We ran HSE06-D3(BJ)//r²SCAN+rVV10 on the ligand transfer F* + SiHCl(CH3)2 → H* + SiFCl(CH3)2, which hands H to a top Hf atom (originally bonded to 5 F and 1 O) on a-HfO2 with 6.7 F/nm² (surface area of 1.19 nm² per cell) (remark: not checked against measurements; one patch of a glass that a learned potential made; the surface is metastable, as it has a lower form) and found that its E_ads before reaction (negative = bound) is -1.18 eV, its reaction energy ΔE = E(separated products) − E(separated reactants) is 0.72 eV, its reaction energy with products still adsorbed, relative to the separated reactants is 0.27 eV and its desorption energy of the product molecule is 0.45 eV.

We ran r²SCAN+rVV10 on the band of the O-H stretch of weakly hydrogen-bonded OH bonded to two Al and Mo (one mode per cell) at the reacting site after the step O-H* + O-MoF5* → (O)2MoF4* + HF (earlier: MoF6 binds at O-H and loses F as HF) on hydroxylated α-Al2O3(0001), with 15.3 bridging OH per nm² (1.4 nm² cell) (remark: such values missed their lab check in r2SCAN+rVV10; the product may have lower forms; rough for a hydrogen-bonded group) and found that its anharmonic vibrational frequency in the Morse approximation is 3573 cm⁻¹.